Zr2MnZn in P4/mmm, at 2.5 GPa by r²SCAN -> volume 16.8 Å³/atom
Cs2TaOBr5 in I4mm, at 1.5 GPa by PET-MAD-S 1.6 (machine-learned potential) -> volume 31.0 Å³/atom